Computed values

compound & space group & system & method & remark & result \\
\hline
amorphous indium gallium zinc oxide with an atomic ratio of In:Ga:Zn = 1:4:1 & - & O atom (neighbours Ga at 1.87 Å (which has 4 O), Zn at 2.01 Å (4 O), Ga at 2.26 Å (5 O), In at 2.36 Å (5 O); H at 2.28 Å; 2.28 Å from the defect) at interstitial H (charge 0; as H on metal; nearest metals Zn at 1.7 Å, Zn at 1.8 Å, Ga at 2.9 Å, Ga at 3.0 Å and In at 3.1 Å) & LAK on r2SCAN geometries & a learned potential made the glass; the structure isn't a minimum in HSE06; this form is never the stable one in HSE06 & Fermi contact coupling A_iso of ¹⁷O -57.0 MHz; ¹⁷O hyperfine principal value (smallest in magnitude) -32.0 MHz; intermediate-magnitude principal component of the oxygen-17 hyperfine interaction -32.0 MHz; largest-magnitude ¹⁷O A-tensor principal component -107 MHz \\
aqueous oxidation of the Si-Si bond of SiH(SiH3)2-SiH3 (a cluster model of silicon) by H2O2 with H3O⁺ & - & 3 extra explicit H2O, preassociated etchant at 1 mol/L, concerted oxidation & PBE0-D3(BJ)/SMD//B3LYP-D4 & this method missed its lab check & Δ‡G at 25 °C (greatest increase from the reactants or any preceding local minimum) 125.0 kJ mol⁻¹; log10(k_Eyring/s⁻¹) per bond at 25 °C with 1 mol/L pre-associated etchant -9.1 \\
3R-molybdenum disulfide & R3m & Si(S), lattice site of multiplicity 3 and Wyckoff letter a, bonded to 3 Mo, bond lengths averaging 2.40 Å & HSE06 & a lower state may be missing & (0/-1) level relative to the valence band maximum 0.33 eV; (0/-1) level's depth below the conduction band minimum 1.01 eV \\
hydroxylated (010) β-Ga2O3 (OH coverage: 5.8 nm⁻² terminal, 5.8 nm⁻² bridging) & - & band of the O-H stretch of hydrogen-bonded OH bonded to two Ga (the 2nd highest in wavenumber of 4 such; 2 modes per cell), A_cell = 1.4 nm² & GGA-PBEsol & such values missed their lab check in r2SCAN+rVV10 & intensity-weighted band center in the harmonic approximation 2756 cm-1 \\
TaSi2 & P6222 & off-center C on Ta's site & r2SCAN + defect scattering theory & not checked against measurements & orientationally averaged specific residual resistivity (dilute limit) 65.3 μΩ cm per at.%; dilute-limit defect resistivity per at.% for current along a 76.6 μΩ cm per at.%; specific residual resistivity along the c axis (dilute limit) 42.5 μΩ cm per at.% \\
gas-phase reaction AlH2F → AlH2 + F & - & - & a collision-limit estimate on r2SCAN-D4//PBE0-D3(BJ) & not checked against measurements & upper bound on log10(k∞/s⁻¹) at 200 °C -54.5; upper bound on log10(k∞/s⁻¹) at 300 °C -42.0; upper bound on log10(k∞/s⁻¹) at 400 °C -33.3 \\
OH-terminated α-quartz SiO2(0001) with 9.7 geminal OH groups per nm² & - & ordered monolayer of the silanetriol C6H7F9O3Si (O-H* + R-Si(OH)3 → O-Si(OH)2R* + H2O, R = 1H,1H,2H,2H-perfluorohexyl), 3.25 molecules/nm², 2 per cell & BEEF-vdW on rev-vdW-DF2 geometries & this kind of calculation missed its lab check; such changes were mostly too negative; the silanes aren't cross-linked & work function change upon coating (vacuum level shift, no band bending) 1.06 eV \\
gas-phase reaction WCl5(OiPr) → WCl5 + OiPr & - & - & a collision-limit estimate on CCSD(T)//PBE0-D3(BJ) & not checked against measurements; spin-orbit coupling is treated only roughly & upper bound on log10(k∞/s⁻¹) at 200 °C -13.1; upper bound on log10(k∞/s⁻¹) at 300 °C -7.5; upper bound on log10(k∞/s⁻¹) at 400 °C -3.5 \\
clean amorphous InGaZnO4 surface & - & C atom (bonded to 3 H and C; C-C 1.53 Å; 0.6 Å above the adsorbate-free surface's top heavy atom) of intact adsorbed GaEt3, surface coverage 0.86 nm⁻² & r2SCAN+rVV10 & one small patch, and a learned potential made the glass; partly dissociated, with a bond stretched by over 18%; at best metastable, as a reacted form is lower & d_min(C–H) 1.09 Å; length of the longest carbon–hydrogen bond 1.10 Å \\
polar orthorhombic (Pca21) ZrO2 with Se on 1.56% of the anion sites & - & 0 GPa, relaxed Zr32O63Se supercell, single domain, 1-axis on the long axis, 3-axis on the polarization vector as defined from cubic fluorite & HSE06 & not checked against measurements & 33 component of the piezoelectric stress tensor e -1.50 C/m2; 31 component of the piezoelectric stress tensor e -2.10 C/m2; 32 component of the piezoelectric stress tensor e -1.90 C/m2; 15 component of the piezoelectric stress tensor e -0.35 C/m2; 24 component of the piezoelectric stress tensor e 0.67 C/m2 \\
third transition state in the aqueous cleavage of the Ge-H bond of Ge(OH)3-H by F⁻ & - & 3 further explicit waters, etchant at 1 mol/L, associative path; at this point: 2 H transfers & B3LYP-D4/C-PCM & - & Ge–H(leaving group) distance 4.333 Å; unsigned wavenumber of the imaginary mode 1071 cm-1 \\
amorphous indium gallium zinc oxide with an atomic ratio of In:Ga:Zn = 4:2:3 & - & O atom (bonded to 2 In and 1 Ga at 1.91 to 2.19 Å), non-defective cell, melt-quench realization 6 & LAK on r2SCAN geometries & such values missed their lab check; a learned potential made the glass & ¹⁷O quadrupole coupling constant (C_Q) 4.26 MHz \\
gas-phase dissociative electron attachment e⁻ + HfCp2(NH2) → HfCp(NH2) + Cp⁻ & - & - & B2GP-PLYP-D3(BJ)//ωB97X-D3(BJ) & not checked against measurements & Eth (thermochemical, 0 K) 3.02 eV \\
the aqueous oxidation of the Ge-Si bond of Ge(GeH3)2(OH)-SiH3 (a cluster model of SiGe) by H2O2 & - & 3 further explicit waters, etchant at 1 mol/L, multistep oxidation & ωB97M-V/C-PCM//B3LYP-D4 & this method missed its lab check & relative Gibbs energy of the pre-reactive complex (25 °C, separated reactants as zero) 23.1 kJ mol⁻¹; free energy of TS1 with respect to the isolated reactants at 25 °C (Si–O formation with 2 H transfers) 89.3 kJ mol⁻¹; ΔG of the pre-cleavage intermediate measured from the separated reactants at 25 °C 46.3 kJ mol⁻¹; Gibbs energy of the second transition state relative to the separated reactants (Ge-O forms, Ge-Si breaks, O-O breaks and 2 H transfers, 25 °C) 92.8 kJ/mol; relative Gibbs energy of the post-reaction complex (25 °C, separated reactants as zero) -425.1 kJ mol⁻¹ \\
amorphous Ga-Zn-O with Ga:Zn = 5:1 & - & O atom (bonded to 2 Ga and 1 Zn; 3.46 Å from the defect) at interstitial H (charge -1; as a hydroxyl; nearest metals Ga at 2.4 Å, Ga at 2.4 Å, Zn at 2.9 Å, Ga at 2.9 Å and Ga at 3.3 Å) & LAK on r2SCAN geometries & such values missed their lab check; a learned potential made the glass; metals trap two of the electrons, and in HSE06 such forms are almost never as stable as charge +1 & ¹⁷O quadrupole coupling constant (C_Q) 5.48 MHz \\
gaseous [GaH3]2 & - & name: gallium trihydride dimer & ωB97X-D3(BJ) & - & zero-point vibrational energy (ZPVE) 1.200 eV; lowest harmonic vibrational frequency 210 cm-1; harmonic wavenumber of the highest-frequency mode 2061 cm-1 \\